{"compound": "GeSn3S7Se", "space_group": "R3m, no. 160", "method": "ωB97X", "calculated minimum vertical band gap [eV]": 5.824}